Computed values

compound; case; theory; remark; lower limit of log10 of the uptake rate on oxidised W over that on SiO2 (150 °C); lower limit of log10 of the uptake rate on oxidised W over that on SiO2 (250 °C); lower limit of log10 of the uptake rate on oxidised W over that on SiO2 (350 °C); upper limit of log10 of the uptake rate on oxidised W over that on SiO2 (150 °C); upper limit of log10 of the uptake rate on oxidised W over that on SiO2 (250 °C); upper limit of log10 of the uptake rate on oxidised W over that on SiO2 (350 °C)
amorphous WO3 with 4.1 OH per nm² (a model of tungsten's native oxide) versus amorphous SiO2 with 4.1 OH per nm²; initial uptake of (1,3-cyclohexadiene)(p-cymene)ruthenium with no inhibitor, precursor at 10 Pa; transition-state theory on optB88-vdW//r2SCAN+rVV10 (no better than guessing on published processes); "r2SCAN+rVV10 missed its lab check on sticking probabilities; first steps on ideal surfaces, not a film's selectivity; one patch of a glass that a learned potential made; the limits are for a further step that takes 1 s or no time; the slab has a lower form; this approach missed its lab check on selectivity; uptake on SiO2 may be too low; uptake on oxidised W may be too low"; -9.7; -8.8; -7.8; 4.1; 0.7; 2.5